Calculated properties

rutile TiO2, Ru atom occupying a Ti lattice site, charge +1, spin 3/2, about D2h symmetry, nucleus: Ti with 6 O at 1.93 to 2.02 Å, 3.59 Å from the atom with the most spin, mean of 4 alike / PBEsol on HSE06 geometries (remark: not checked against measurements) / quadrupole coupling eQVzz/h of ⁴⁷Ti -17.8 MHz